Simulation summary

According to r²SCAN, Ti6GeSi2 (space group P-62m) (remark: metallic, and in good metals electrons carry most of the heat) has an electronic part of the thermal conductivity at 300 K derived from the electrical resistivity via the W–F law of 18 W m⁻¹ K⁻¹, a B/G ratio of 1.70, a v_l of 7.32 km/s, a v_t of 4.20 km/s, a mean sound velocity v_m of 4.67 km/s, a Debye temperature T_D of 553 K and a lower limit of lattice thermal conductivity of 1.4 W m⁻¹ K⁻¹. At the r²SCAN level, Sr5Zn3 (space group P4/mmm) (remark: metallic, and in good metals electrons carry most of the heat) shows an electronic part of the thermal conductivity at 300 K derived from the electrical resistivity via the W–F law of 27 W m⁻¹ K⁻¹, a B/G ratio of 1.53, a v_l of 3.25 km/s, a v_t of 1.92 km/s, a mean sound velocity v_m of 2.13 km/s, a Debye temperature T_D of 193 K and a lower limit of lattice thermal conductivity of 0.37 W m⁻¹ K⁻¹. According to r²SCAN, Nd2 Zn17 (space group R-3m) (remark: metallic, and in good metals electrons carry most of the heat) has an electronic part of the thermal conductivity at 300 K derived from the electrical resistivity via the W–F law of 41 W m⁻¹ K⁻¹, a B/G ratio of 1.46, a v_l of 4.78 km/s, a v_t of 2.86 km/s, a mean sound velocity v_m of 3.16 km/s, a Debye temperature T_D of 375 K and a lower limit of lattice thermal conductivity of 0.92 W m⁻¹ K⁻¹. According to r²SCAN, Nb3Rh (space group Pm-3n) (remark: metallic, and in good metals electrons carry most of the heat) has an electronic part of the thermal conductivity at 300 K derived from the electrical resistivity via the W–F law of 23 W m⁻¹ K⁻¹, a B/G ratio of 2.26, a v_l of 6.04 km/s, a v_t of 3.19 km/s, a mean sound velocity v_m of 3.56 km/s, a Debye temperature T_D of 412 K and a lower limit of lattice thermal conductivity of 1.0 W m⁻¹ K⁻¹.